{"compound": "Na3UI2Br6", "space_group": "C2/m", "method": "r2SCAN+U", "effective hole mass along a direction 10° from the a axis [m_e]": 7.8, "m*h,b [m_e]": 20}